Calculated properties

* Si-I, As at a substitutional site next to Se at a substitutional site, charge 0, spin 1/2, about C3v symmetry, nucleus: Se with 3 Si at 2.41 Å, part of the defect, 2.41 Å from the atom with the most spin: DD-PBE0 on HSE06 geometries (remark: probably depends on the cell's size) Voronoi atomic spin population ρ 0.026 electrons
* HfSiO4 [I41/amd], F on O's site next to Y on Hf's site, charge -1, spin 1/2, about Cs symmetry, nucleus: Hf with 7 O at 2.10 to 2.23 Å and 1 F at 2.34 Å, 3.3 Å from the atom with the most spin: DD-PBE0 on HSE06 geometries (remark: this charge is never the stable one) Voronoi atomic spin population ρ 0.015 electrons